{"compound": "Mo4SSe7", "space_group": "Pm", "system": "uniaxial strain ε = -1% along [100]", "method": "PBE0@PBE", "computed minimum direct energy gap [eV]": 2.387}
{"compound": "CaMg2Bi2", "space_group": "P-3m1", "system": "-0.5% biaxial strain in the (0001) plane", "method": "PBEsol", "remark": "without LO-TO splitting", "ω_max(Γ) [cm⁻¹]": 235}
{"compound": "Hg3S2Se", "space_group": "Cm", "method": "MACE-MPA-0 (machine-learned potential)", "G_VRH [GPa]": 13.71, "Young's modulus (Voigt–Reuss–Hill average) [GPa]": 37.33, "highest zone-center phonon frequency of the computed cell [cm⁻¹]": 245.5, "energy difference ΔE with respect to the Imm2 ordered configuration [meV/atom]": 2.069}
{"compound": "NiCoSi", "space_group": "P6_3/mmc", "method": "revPBE", "formation energy per atom [eV per atom]": -0.41}
{"compound": "SiGe", "space_group": "P2_1/m", "system": "(001) biaxial strain, ε = -2%", "method": "PBE", "remark": "doubtful: the gap is so narrow that the bands may be inverted", "electron band mass [m_0]": 0.29}
{"compound": "AlAgSeS", "space_group": "I2_12_12_1", "system": "(001) biaxial strain, ε = -1%", "method": "PBEsol", "longest Al bond length in the first coordination shell [Å]": 2.389, "strain perpendicular to the (001) plane [%]": 1.462}
{"compound": "ZnPtMn2", "space_group": "P4/mmm", "method": "PBE", "atomic volume [Å3/atom]": 14.5}
{"compound": "Ni2PdRuSi4", "space_group": "Pm", "system": "uniaxial strain ε = +1.5% along [010]", "method": "PET-OMAD-S (machine-learned potential)", "atomic volume [Å3/atom]": 13.0}
{"compound": "AlFe2Mn", "space_group": "R-3m", "system": "+2% biaxial (11-20) strain at constant perpendicular cell length", "method": "LDA", "average nearest-neighbour interatomic distance [Å]": 2.417, "minimum first-shell distance around Fe [Å]": 2.416, "longest Fe bond length in the first coordination shell [Å]": 2.453}
{"compound": "FeSb3", "space_group": "Im-3", "system": "uniaxial strain ε = -0.8% along [111]", "method": "MACE-MPA-0 (machine-learned potential)", "strain energy Es [meV/atom]": 0.473, "uniaxial stress (tension positive) [GPa]": -0.783}
{"compound": "Al3Zr2C4", "space_group": "P6_3/mmc", "system": "strained +1.5% in shear between [0001] and [11-20]", "method": "r2SCAN", "average nearest-neighbour interatomic distance [Å]": 2.103, "minimum first-shell distance around Al [Å]": 1.933, "longest Al bond length in the first coordination shell [Å]": 2.056}
{"compound": "Ta4PBr", "space_group": "P4mm", "method": "SCAN", "computed band gap [eV]": 0.00}